Calculated properties

silicon carbide (#216), Mg on Si's site at the perfect screw dislocation, Burgers vector 1/2⟨110⟩, line along ⟨110⟩, core structure: glide set, reconstructed with a double period, one defect per 12.3 Å of line | HSE06 on r2SCAN geometries (remark: not checked against measurements) | most stable charge state (at the core, Fermi level at mid-gap) 0.00 e | most stable charge state (in the bulk, Fermi level at mid-gap) -1 e | transition level above the bulk valence band (0/-1, at the core) 1.18 eV | transition level above the bulk valence band (-1/-2, at the core) 1.93 eV | transition level above the bulk valence band (+1/0, in the bulk) 0.48 eV | transition level above the bulk valence band (0/-1, in the bulk) 0.80 eV